Simulation summary

Crystal  Symmetry  System  Functional  Remark  Magnetization M [μ_B/atom]  experiment
cubic perovskite SRO  -  at 6 GPa  DFT-PBEsol  not the ground state  0.24  SrRuO3 (Pnma) at ambient pressure: saturation moment per atom 0.32 μB
TiTaO4  Cmc21  -  DFT-PBEsol  -  0.17  -
Co3Ir  P4/mmm  -  DFT-PBE  -  1.10  -
cobalt chloride  -  2D form, +4% uniaxial strain along a shortest lattice vector  WC  -  1.00  -
YNiBi  F-43m  on the lattice of YPdBi  DFT-PBE  -  0.00  -
Sr2TiRuO6  P4/mmm  -2.25% biaxial strain in the (001) plane, other dimensions held  DFT-PBEsol  doubtful  0.04  -
NiAs-type chromium antimonide  P63/mmc  -  r2SCAN+rVV10  -  1.54  -
Sr2RuFeO6  P4/mmm  -  rSCAN  -  0.70  -
AsFeO2S  Pmm2  -  optB88-vdW  -  0.56  -
Ni3Fe  R-3m  -1% biaxial strain in the (0001) plane  DFT-PBEsol  -  1.06  unstrained Ni3Fe (Cu3Au type, Pm-3m): saturation moment per atom 1.2 μB (0 K, ordered state)
Co2PtNi  Cmmm  -0.75% uniaxial strain along [001]  DFT-PBEsol  -  1.11  -
LiVO2  I41/amd  +2.4% uniaxial strain along [110]  DFT (LDA)  -  0.00  -